Compound	Space group	Method	Result
Co2La2Te	P63/mmc, no. 194	r2SCAN	resistivity times mean free path along worst axis 87.9 ×10⁻¹⁶ Ω m²; spin polarisation of current -25 %
Sc2MgAl	P4/mmm	r2SCAN	electrons per atom (filled shells, Sc 3d) 2.0; band centre from the Fermi level (filled shells, Sc 3d) -1.30 eV; electrons per atom (filled shells, Al 3p) 2.5; band centre from the Fermi level (filled shells, Al 3p) -2.47 eV
Ba3MnO24Sr5Ti7	Cm, no. 8	r2SCAN+U	distance to the next valence band of its spin 0.01 eV
AuIrSr4	P4/mmm, no. 123	r2SCAN	electrons per atom (filled shells, Ir 5d) 9.0; band centre from the Fermi level (filled shells, Ir 5d) -1.63 eV; electrons per atom (filled shells, Au 5d) 9.9; band centre from the Fermi level (filled shells, Au 5d) -4.87 eV
Fe5O15Sr6	P1, no. 1	r2SCAN+U	volume 13.3 Å³ per atom
Fe2LiN3Sr2	C2/c, no. 15	r2SCAN + spin-orbit coupling	magnetic anisotropy constant 0.063 MJ/m³; magnetic anisotropy energy 0.024 meV per magnetic atom
CrS6V2	P2/c, no. 13	HSE06	calculated band gap 0.62 eV
antifluorite dipotassium telluride	-	HSE06	calculated least direct gap 3.05 eV; calculated band gap with spin-orbit coupling 2.77 eV; calculated least direct gap with spin-orbit coupling 2.82 eV
Ag5Sn	C2, no. 5	r2SCAN	bulk modulus 94 GPa
Br6Na2SbTl	R3, no. 146	r2SCAN+rVV10	electron density of states mass 6.8 m_e; effective density of conduction states at 300 K 4.5e+20 per cm³; distance to the next conduction band 0.00 eV; hole mass 0.88 m_e; hole density of states mass 0.84 m_e; effective density of valence states at 300 K 1.9e+19 per cm³
Na3H2I	Immm	r2SCAN + spin-orbit coupling	valence spin splitting 0.00 meV; valence spin splitting coefficient α 0.00 eV Å; conduction spin splitting 0.00 meV; conduction spin splitting coefficient α 0.00 eV Å
C18H16Ge	C2/c, no. 15	r2SCAN+rVV10 shifted to the HSE06 gap	refractive index at 589 nm (along b) 1.81; refractive index at 589 nm (at 30° from c) 1.82; refractive index at 589 nm (at 58° from a) 1.99
MgCuAl	Cmcm	r2SCAN	plasma frequency 6.27 eV; rms Fermi velocity 9.62 ×10⁵ m/s; resistivity times mean free path 12.7 ×10⁻¹⁶ Ω m²; lowest plasma frequency 5.50 eV; highest plasma frequency 6.82 eV; resistivity times mean free path along best axis 11.0 ×10⁻¹⁶ Ω m²
NH4Eu(SO4)2	P21/c	r2SCAN+rVV10	other spins edge below the valence band top 0.08 eV; other spins edge above the conduction band bottom 3.93 eV
GaW3	Pm-3n, no. 223	r2SCAN	interband ε2 (3 eV) 25; interband ε2 (5 eV) 17
BaCu6La2	P6/mmm, no. 191	r2SCAN	elastic constant (C11) 91.0 GPa; elastic constant (C12) 62.5 GPa; elastic constant (C13) 44.4 GPa; elastic constant (C33) 70.8 GPa; elastic constant (C44) 17.1 GPa